First-principles data

TM gives Hg_Ga in Co1 Ga1 Hf1 Ni1 [No. 216] (1 out of 8) (remark: doubtful: it includes the strain energy of another functional's geometry) a substitution energy of 1.40 eV.
PBEsol gives Ni_Zn (site 1 of 4) in Mg1 O8 Zn7 [No. 12] (1 out of 21) a substitution energy of 1.60 eV.
PBEsol gives the (100) surface of Mg2MnSe3 [Imm2] (6.3 Å film) (remark: not the ground state) an electron affinity of 4.34 eV.
PBEsol predicts that Co_Cu in Al7 Cu1 [No. 123] (1 out of 4) has a density of states within about 0.4 eV of the Fermi level of 0.383 states/eV per atom.
rev-vdW-DF2 gives Mo4 Ta1 Ti1 (010) [No. 65] (thickness t = 19.1 Å) (remark: doubtful: it includes the strain energy of another functional's geometry) a surface energy of 4.12 J/m².
r2SCAN+SOC predicts that L21 ThAu₂In (110) (thickness t = 7.5 Å) (remark: doubtful: it includes the strain energy of another functional's geometry) has a surface energy of 1.11 J/m².
TASK gives SnGe2Si13 [P-42m] a computed widest gap near the Fermi level of 0.652 eV and a computed gap between filled and empty levels of 0.652 eV.
HSE06 predicts that Cu2 Ti1 (100) [No. 63] (thickness t = 11.8 Å) (remark: doubtful: it includes the strain energy of another functional's geometry) has a surface energy of 2.25 J/m².